Simulation summary

crystal  system  functional  remark  result
amorphous gallium zinc oxide with an atomic Ga:Zn ratio of 2:1  Ga atom (neighbours O at 1.80, 1.80 and 1.92 Å; nearest metal Ga at 2.80 Å; 1.65 Å from the defect) with the most spin in its sphere at an O vacancy with one H 3.6 Å away (charge 0; as H on metal; the missing O was bonded to 2 Ga and 1 Zn; the metals nearest to the vacant site are Ga at 1.6 Å, Ga at 1.8 Å, Zn at 2.1 Å, Ga at 3.2 Å and Ga at 3.3 Å)  HSE06 on r²SCAN geometries  not checked against measurements; a learned potential made the glass; this method's Ga and In couplings were 30 to 70% too small in two measured radicals; the isotropic part lacks core polarization; this form is never the stable one in HSE06  Fermi contact term of the ⁶⁹Ga nucleus 1062 MHz; ⁶⁹Ga principal HFCC (smallest in magnitude) 993 MHz; intermediate-magnitude ⁶⁹Ga A-tensor principal component 995 MHz; ⁶⁹Ga hyperfine coupling Azz (largest-magnitude principal value) 1197 MHz
amorphous-phase Ga₂O₃  Ga atom (neighbours O at 1.80, 1.82, 1.85 and 1.92 Å; nearest metal Ga at 2.93 Å; 2.25 Å from the defect) at an O vacancy with one H 2.1 Å away (charge 0; as H on metal; the missing O was bonded to 3 Ga; the metals nearest to the vacant site are Ga at 1.1 Å, Ga at 1.8 Å, Ga at 3.0 Å, Ga at 3.5 Å and Ga at 3.7 Å)  LAK on r²SCAN geometries  not checked against measurements; a learned potential made the glass; the isotropic part lacks core polarization; this form is never the stable one in HSE06  Fermi contact term of the ⁶⁹Ga nucleus -26.2 MHz; ⁶⁹Ga principal HFCC (smallest in magnitude) -23.1 MHz; intermediate-magnitude ⁶⁹Ga A-tensor principal component -27.5 MHz; ⁶⁹Ga hyperfine coupling Azz (largest-magnitude principal value) -27.9 MHz
amorphous In-Ga-Zn oxide (In:Ga:Zn = 1:1:2)  metal with the most spin at an O vacancy (charge +1)  LAK on r²SCAN geometries  not checked against measurements; a learned potential made the glass; the isotropic part lacks core polarization; such forms are almost never the stable ones; some sites may ionize in a larger cell; some sites aren't minima in HSE06  mean ⁶⁹Ga Fermi-contact hyperfine coupling across 18 sites where that is Ga 1400 MHz; lowest isotropic hyperfine constant a_iso for ⁶⁹Ga of 18 sites where that is Ga 760 MHz; A_iso(⁶⁹Ga), maximum over 18 sites where that is Ga 2077 MHz; 1σ scatter of the gallium-69 isotropic hyperfine interaction over 18 sites where that metal is Ga 433 MHz
amorphous 1:4:1 indium-gallium-zinc oxide  Ga atom (neighbours O at 1.88, 1.90, 1.94 and 2.34 Å; nearest metal Zn at 2.84 Å; 1.65 Å from the defect) with the most spin in its sphere at an O vacancy (charge +1; the missing O was bonded to 2 Ga and 1 Zn; nearest metals Ga at 1.7 Å, Zn at 1.7 Å, Ga at 2.9 Å, Ga at 3.1 Å and Ga at 3.3 Å)  DFT-r2SCAN  not checked against measurements; a learned potential made the glass; this method's Ga and In couplings were 30 to 70% too small in two measured radicals; the isotropic part lacks core polarization; this form is never the stable one in HSE06  Fermi contact term of the ⁶⁹Ga nucleus 2391 MHz; ⁶⁹Ga principal HFCC (smallest in magnitude) 2332 MHz; intermediate-magnitude ⁶⁹Ga A-tensor principal component 2335 MHz; ⁶⁹Ga hyperfine coupling Azz (largest-magnitude principal value) 2506 MHz
a-InGaZnO₄ model prepared by cooling at 3 K/ps  Ga atom (neighbours O at 1.85, 1.88 and 1.92 Å; H at 1.93 Å; nearest metal Ga at 2.59 Å; 1.86 Å from the defect) with the most spin in its sphere at an O vacancy holding one H (charge 0; as H on metal; the missing O was bonded to 3 Ga; nearest metals Ga at 1.7 Å, Ga at 1.9 Å, Ga at 2.2 Å, Ga at 3.0 Å and Zn at 3.4 Å)  HSE06 on r²SCAN geometries  not checked against measurements; a learned potential made the glass; this method's Ga and In couplings were 30 to 70% too small in two measured radicals; the isotropic part lacks core polarization; this form is never the stable one in HSE06  Fermi contact term of the ⁶⁹Ga nucleus 1451 MHz; ⁶⁹Ga principal HFCC (smallest in magnitude) 1396 MHz; intermediate-magnitude ⁶⁹Ga A-tensor principal component 1397 MHz; ⁶⁹Ga hyperfine coupling Azz (largest-magnitude principal value) 1560 MHz
amorphous indium gallium oxide with an atomic In:Ga ratio of 2:1  Ga atom (neighbours O at 1.83, 1.85 and 1.87 Å; nearest metal In at 3.09 Å; 1.83 Å from the defect) with the most spin in its sphere at an O vacancy (charge +1; the missing O was bonded to 2 In and 1 Ga; nearest metals Ga at 1.8 Å, In at 2.1 Å, In at 2.3 Å, In at 3.2 Å and Ga at 3.3 Å)  LAK on r²SCAN geometries  not checked against measurements; a learned potential made the glass; the structure isn't a minimum in HSE06; it may ionize in a larger cell; the isotropic part lacks core polarization; this form is never the stable one in HSE06  Fermi contact term of the ⁶⁹Ga nucleus 1618 MHz; ⁶⁹Ga principal HFCC (smallest in magnitude) 1568 MHz; intermediate-magnitude ⁶⁹Ga A-tensor principal component 1571 MHz; ⁶⁹Ga hyperfine coupling Azz (largest-magnitude principal value) 1715 MHz
amorphous gallium zinc oxide with an atomic Ga:Zn ratio of 1:1  Ga atom (neighbours O at 1.84, 1.85 and 1.89 Å; nearest metal Zn at 2.94 Å; 1.62 Å from the defect) with the most spin in its sphere at an O vacancy with one H 3.2 Å away (charge 0; as H on metal; the missing O was bonded to 2 Ga and 1 Zn; the metals nearest to the vacant site are Ga at 1.6 Å, Zn at 1.7 Å, Zn at 2.6 Å, Ga at 3.1 Å and Ga at 3.2 Å)  DFT-r2SCAN  not checked against measurements; a learned potential made the glass; this method's Ga and In couplings were 30 to 70% too small in two measured radicals; the isotropic part lacks core polarization; this form is never the stable one in HSE06  Fermi contact term of the ⁶⁹Ga nucleus 1946 MHz; ⁶⁹Ga principal HFCC (smallest in magnitude) 1870 MHz; intermediate-magnitude ⁶⁹Ga A-tensor principal component 1872 MHz; ⁶⁹Ga hyperfine coupling Azz (largest-magnitude principal value) 2097 MHz
amorphous Ga-Zn oxide (Ga:Zn = 5:1)  Ga atom (neighbours O at 1.86, 1.92, 1.92, 2.04 and 2.13 Å; nearest metal Ga at 3.01 Å; 4.83 Å from the defect) at an O vacancy with two H 2.3 and 2.4 Å away (charge +1; as H2; the missing O was bonded to 3 Ga; the metals nearest to the vacant site are Ga at 1.7 Å, Ga at 2.6 Å, Ga at 2.8 Å, Ga at 2.9 Å and Ga at 3.4 Å)  LAK on r²SCAN geometries  not checked against measurements; a learned potential made the glass; the isotropic part lacks core polarization; this form is never the stable one in HSE06  Fermi contact term of the ⁶⁹Ga nucleus 61.7 MHz; ⁶⁹Ga principal HFCC (smallest in magnitude) 59.5 MHz; intermediate-magnitude ⁶⁹Ga A-tensor principal component 59.8 MHz; ⁶⁹Ga hyperfine coupling Azz (largest-magnitude principal value) 65.9 MHz